clean platinum (111) versus OH-terminated amorphous SiO2 (4.1 OH/nm²), initial uptake of tricarbonyl(trimethylenemethane)ruthenium after the inhibitor trimethoxy(propyl)silane (100 Pa; a layer with a one-molecule gap in each cell wherever it stays), precursor at 10 Pa by transition-state theory on optB88-vdW//r2SCAN+rVV10 (no better than guessing on published processes) (remark: r2SCAN+rVV10 missed its lab check on sticking probabilities; first steps on ideal surfaces, not a film's selectivity; one patch of a glass that a learned potential made; the reference surface relaxed to a lower form; the slab has a lower form; this approach missed its lab check on selectivity; uptake on Pt(111) is rough) → log10 of the uptake rate ratio of Pt(111) to SiO2 at 150 °C 4.6